First-principles data

Formula; Space group; Method; net spin moment [μ_B/atom]
bismuth telluroiodide (BiTeI); P3m1; r2SCAN+rVV10; 0.00
barium dititanate (BaTi2O5); C2; r2SCAN; 0.00